{"formula": "SiO2 on 4H-SiC(0001) and (000-1)", "case": "Si atom (bonded to 3 C at 1.75 to 1.80 Å; 3.6 Å from the defect's centre; 1.2 Å into the 4H-SiC from the interface at the Si face (0001) of 4H-SiC) at a C dangling bond (backed by three Si, a C adatom over a second-layer C) with N in place of the C (charge 0; 0.3 Å into the amorphous SiO2 from the interface at the Si face (0001) of 4H-SiC) in a stack", "xc": "HSE06 hybrid DFT", "remark": "one small model of the interface; atoms move off their sites", "Si IAO charge (ground state) [e]": 1.18}
{"formula": "Al2O3 on SiO2 (both amorphous)", "case": "Si atom (bonded to 4 O at 1.60 to 1.62 Å; 3.4 Å from the defect's centre; 4.1 Å into the amorphous SiO2 from the interface) at interstitial H (charge +1; 3.3 Å into the amorphous SiO2 from the interface) in a stack", "xc": "HSE06 hybrid DFT", "remark": "one small model of the interface", "Si IAO charge (ground state) [e]": 1.85}
{"formula": "pseudomorphic Si0.5Ge0.5/Si(001)", "case": "Si atom (bonded to 4 Si at 2.35 to 2.63 Å; 2.1 Å from the defect's centre; 1.0 Å into the Si0.5Ge0.5 from the interface) at a Si vacancy (charge -2; 2.1 Å into the Si0.5Ge0.5 from the interface) in a stack", "xc": "HSE06 hybrid DFT", "remark": "one small model of the interface", "Si IAO charge (ground state) [e]": -0.07}
{"formula": "Si(001)–SiO2 interface model 3", "case": "Si atom (bonded to 1 H at 1.48 Å and 3 Si at 2.32 to 2.33 Å; bonded to the added H; 2.0 Å into the Si from the interface) at a Si vacancy with added 2 H (charge 0; 3.4 Å into the Si from the interface) in a stack", "xc": "HSE06 hybrid DFT", "remark": "one small model of the interface", "Si IAO charge (ground state) [e]": -0.01}